Task: estimate the LDA result for MgScTi (space group P4/nmm, No. 129) (on the lattice of MgScZr).
Answer: density of states within about 0.2 eV of the Fermi level 1.526 states/eV per atom